DFT results

LDA on r²SCAN+rVV10 geometries gives a freestanding rutile-type SnO2 (P42/mnm) nanosheet with (110) faces and a thickness of 6 cation layers (2×1 cell, bare, doped with 2 In for Sn and 1 O vacancy per 43 Å² cell, dopants in the outermost cation layer) (remark: the same calculation in r2SCAN+rVV10 missed its lab check) a segregation energy from the film's middle (negative if favorable) of -1.072 eV per In.